Computed values

Within r2SCAN+rVV10, ordered Sc₁.₅In₀.₅N [No. 194] is found to have a formation energy of -1.69 eV per atom. Within DFT-r2SCAN, Ga₆Zn₃Ge₂SiAs₃P₉ [No. 8] is found to have a shear modulus of 55 GPa and a Young's modulus of 134 GPa. Ra3GaN3 [P4/mmm] was studied in DFT-r2SCAN, where its bulk modulus equals 49 GPa. KVN2 [Cmce] was studied in DFT-HSE06, where its calculated least direct gap equals 2.42 eV.